DFT results

crystal; symmetry; functional; C13 [GPa]; C33 [GPa]; C44 [GPa]; Poisson's ratio (Voigt–Reuss–Hill average); longitudinal acoustic velocity (polycrystalline average) [km/s]; polycrystalline transverse sound velocity [km/s]
thallium lithium iridium chloride (Tl2LiIrCl6); I4/m; PBEsol; 24.96; 31.24; 5.55; 0.380; 2.603; 1.145
MoIr2Cu; P4/mmm; HSE06; 205.6; 342.2; 160.4; 0.288; 5.256; 2.869